First-principles data

| formula | symmetry | method | remark | energy of mixing from Na3SI and Hg3SI in the Pm-3m structure [meV/atom] |
|---|---|---|---|---|
| NaHg2SI | P4/mmm | DFT-PBE | doubtful: the cell and its end members may not have kept one structure | -63.41 |